Calculated properties

Al2NiPd (space group P4/mmm) | DFT-r2SCAN | shear modulus: 71.0 GPa | Young's modulus: 187 GPa | Poisson ratio: 0.32 | density: 7.01 g/cm³ | hydrostatic bulk modulus: 174 GPa | universal anisotropy index: 1.5
Al2Cu3La (space group Cmmm) | DFT-r2SCAN | shear modulus: 55.2 GPa | Young's modulus: 140 GPa | Poisson ratio: 0.27 | density: 6.30 g/cm³ | hydrostatic bulk modulus: 102 GPa | universal anisotropy index: 0.21
C12H11N3O2 (space group P-1) | r2SCAN+rVV10 | shear modulus: 5.4 GPa | Young's modulus: 14.3 GPa | Poisson ratio: 0.32 | density: 1.47 g/cm³ | hydrostatic bulk modulus: 11.0 GPa | universal anisotropy index: 5.9
F6NiSrZn (space group P-31c) | r2SCAN+U | shear modulus: 27.6 GPa | Young's modulus: 73.9 GPa | Poisson ratio: 0.34 | density: 4.29 g/cm³ | hydrostatic bulk modulus: 75.7 GPa | universal anisotropy index: 1.2
MoRh6Sc (space group P4/mmm) | DFT-r2SCAN | shear modulus: 143 GPa | Young's modulus: 360 GPa | Poisson ratio: 0.26 | density: 11 g/cm³ | hydrostatic bulk modulus: 245 GPa | universal anisotropy index: 0.40
Ni4Y3Zn2 (space group C2/m) | DFT-r2SCAN | shear modulus: 34.1 GPa | Young's modulus: 91.8 GPa | Poisson ratio: 0.35 | density: 6.68 g/cm³ | hydrostatic bulk modulus: 99.0 GPa | universal anisotropy index: 0.71
Al3Ge3Mg (space group R-3) | DFT-r2SCAN | shear modulus: 27.0 GPa | Young's modulus: 69.3 GPa | Poisson ratio: 0.28 | density: 3.68 g/cm³ | hydrostatic bulk modulus: 51.3 GPa | universal anisotropy index: 0.97
SrAuGe3 (space group I4mm) | DFT-r2SCAN | shear modulus: 28.8 GPa | Young's modulus: 76.4 GPa | Poisson ratio: 0.33 | density: 7.69 g/cm³ | hydrostatic bulk modulus: 73.1 GPa | universal anisotropy index: 0.32